First-principles data

When Co21Sn2B6 (Fm-3m) (double counting: fixed, bands: r2scan, kelvin: 300) is calculated with r²SCAN+DMFT at 300 K with a fixed double counting, paramagnetic, the paramagnet's gap by DMFT is 0.0 eV, the paramagnet's largest lasting local moment along one axis by DMFT is 0.28 μB and the largest instantaneous local moment along one axis by DMFT is 1.56 μB.
When Ge2TeS (P21/m) is calculated with DFT-HSE06, the calculated least direct gap is 1.11 eV.
We ran DFT-r2SCAN on the (10-11) Hf4GaN2 surface (P63/mmc) and found that its work function is 3.81 eV.
When stannite-type Cu2ZnGeTe4 is calculated with r²SCAN+rVV10, the density is 6.02 g/cm³, the cohesive energy is 3.21 eV/atom and the states at Fermi level is 0.035 per eV per atom. Experimentally, it has a density of 6.067 g/cm³ (stannite, 300 K, X-ray).